Calculated properties

Q: What does r2SCAN give for Ag4Zn3Al2 in P-1?
A: The formation energy is -0.04 eV/atom.